Computed values

Compound & Symmetry & Case & Method & Substitutional energy [eV] \\
\hline
MgIn7 & Fm-3m & Ca substituting for Mg, 1 in 4 & DFT-r2SCAN & -1.29 \\